DFT results

[PBEsol] ZnMgO₂ [P4/mmm], +1.2% biaxial strain in the (001) plane: harmonic average of the effective mass of holes over crystal directions = 0.742 m_e, Hill-averaged shear modulus GH = 91.57 GPa, modulus of elasticity (Hill average) = 231.4 GPa, stiffness matrix element C11 = 281.5 GPa, stiffness matrix element C12 = 66.92 GPa
[WC] Zn₂CaAs₂ [P3̄m1], at 2 GPa: harmonic average of the effective mass of holes over crystal directions = 0.146 m_e
[LDA] Zn₂STe [R3m]: harmonic average of the effective mass of holes over crystal directions = 0.190 m_e
[PBEsol] LiO₃Br [R3m]: harmonic average of the effective mass of holes over crystal directions = 0.950 m_e, stiffness matrix element C11 = 58.40 GPa, stiffness matrix element C12 = 26.94 GPa, stiffness matrix element C13 = -3.82 GPa, stiffness matrix element C33 = 25.57 GPa
[PBEsol] PdK₂C₂ [P3̄m1], +0.5% uniaxial strain along [0001] (remark: doubtful): harmonic average of the effective mass of holes over crystal directions = 0.754 m_e
[optB86b-vdW] α-boron [R3̄m], -2% biaxial strain in the (0001) plane: harmonic average of the effective mass of holes over crystal directions = 0.267 m_e, energy relative to the unstrained structure = 10.85 meV/atom, mean biaxial stress (tension positive) = -12.32 GPa; vs experiment: unstrained B (β-rhombohedral, R-3m): hole mass = 1.8 m_e
[RPBE] stishovite (silica) [P4₂/mnm]: harmonic average of the effective mass of holes over crystal directions = 1.293 m_e
[PBEsol] AlBN₂ [P3m1]: harmonic average of the effective mass of holes over crystal directions = 0.829 m_e
[r2SCAN] AlGaSb₂ [P4̄m2], +2.4% biaxial strain in the (001) plane, other dimensions held: harmonic average of the effective mass of holes over crystal directions = 0.096 m_e, energy relative to the unstrained structure = 12.19 meV/atom, mean biaxial stress (tension positive) = 2.680 GPa
[LDA (VWN)] antifluorite lithium telluride, -1.2% uniaxial strain along [111]: harmonic average of the effective mass of holes over crystal directions = 0.449 m_e
[LDA] rorisite (CaFCl) (remark: doubtful): harmonic average of the effective mass of holes over crystal directions = 1.428 m_e
[PBE] zincblende zinc selenide [F4̄3m], -2% uniaxial strain along [001]: harmonic average of the effective mass of holes over crystal directions = 0.206 m_e, energy relative to the unstrained structure = 1.363 meV/atom, longitudinal stress in uniaxial tension (+) or compression (−) = -0.896 GPa; vs experiment: unstrained ZnSe (F-43m): hole mass = 0.6 m_e (density-of-states)
[r2SCAN] half-Heusler PtHfGe [F4̄3m], +2.4% uniaxial strain along [001], other dimensions held: harmonic average of the effective mass of holes over crystal directions = 0.287 m_e, energy relative to the unstrained structure = 7.577 meV/atom, longitudinal stress in uniaxial tension (+) or compression (−) = 5.180 GPa
[WC] antifluorite potassium telluride, -1% uniaxial strain along [001] (remark: doubtful): harmonic average of the effective mass of holes over crystal directions = 2.401 m_e
[LDA (VWN)] AlGaP₂ [P3m1]: harmonic average of the effective mass of holes over crystal directions = 0.311 m_e
[mBJ] zinc germanium nitride [R3̄m]: harmonic average of the effective mass of holes over crystal directions = 0.715 m_e
[GFN1-xTB (tight binding)] 3C-SiC [F-43m], -1.6% uniaxial strain along [110] (remark: doubtful): harmonic average of the effective mass of holes over crystal directions = 0.742 m_e; vs experiment: unstrained SiC (3C, F-43m): hole mass = 0.45 m_e
[PBE] InScN₂ [P4̄m2], -0.5% biaxial strain in the (001) plane: harmonic average of the effective mass of holes over crystal directions = 1.136 m_e, energy relative to the unstrained structure = 0.351 meV/atom, mean biaxial stress (tension positive) = -0.660 GPa
[PBE+D3(BJ)] tetragonal magnesium fluoride, -2% uniaxial strain along [001]: harmonic average of the effective mass of holes over crystal directions = 2.981 m_e, energy relative to the unstrained structure = 2.587 meV/atom, longitudinal stress in uniaxial tension (+) or compression (−) = -3.439 GPa
[rSCAN] TiSiC₂ [P4̄m2], +2% biaxial strain in the (110) plane (remark: doubtful): harmonic average of the effective mass of holes over crystal directions = 0.779 m_e
[PBEsol+D3(BJ)+SOC] ZnCdS₂ [P4̄m2], at 1 GPa: harmonic average of the effective mass of holes over crystal directions = 0.350 m_e
[vdW-DF-cx] Zn4TeSe3 [P-43m]: harmonic average of the effective mass of holes over crystal directions = 0.210 m_e, Hill-averaged shear modulus GH = 22.70 GPa, modulus of elasticity (Hill average) = 60.39 GPa, highest zone-center phonon frequency of the computed cell = 212.9 cm-1, ZnSe–ZnTe mixing energy (F4̄3m endmembers as reference) = 17.19 meV/atom, νH = 0.330
[TPSS] RbICl2 [R-3m]: harmonic average of the effective mass of holes over crystal directions = 1.382 m_e
[GLLB-SC] rock-salt CaS [Fm-3m]: harmonic average of the effective mass of holes over crystal directions = 0.598 m_e